First-principles data

Crystal	Symmetry	System	Method	Remark	Result
GaPd5P	P4/mmm	crystal structure from r2SCAN	LAK + Boltzmann transport with a constant relaxation time	the same calculation in r2SCAN missed its lab check on Hall coefficients for a constant mean free path; the lattice has imaginary phonons at 295 K in one or more functionals; the mean Hall coefficient's sign depends on the scattering that is assumed	ordinary weak-field Hall coefficient at 295 K (negative if electron-like) (field along a) 3.33 ×10⁻¹⁰ m³/C; ordinary weak-field Hall coefficient at 295 K (negative if electron-like) (field along c) 0.852 ×10⁻¹⁰ m³/C; ordinary weak-field Hall coefficient at 295 K (negative if electron-like) (averaged over directions) 2.50 ×10⁻¹⁰ m³/C
PdMgLiSb	F-43m	crystal structure from r2SCAN	PBEsol + Boltzmann transport with a constant relaxation time	the same calculation in r2SCAN missed its lab check on Hall coefficients for a constant mean free path; the lattice has imaginary phonons at 295 K in one or more functionals	ordinary weak-field Hall coefficient at 295 K (negative if electron-like) 11.6 ×10⁻¹⁰ m³/C